the reaction CH2OH* → HCHO* + H* on Ru(10-15) by optB88-vdW//rev-vdW-DF2 (remark: not checked against measurements) => ΔE_rxn (species adsorbed separately) -0.48 eV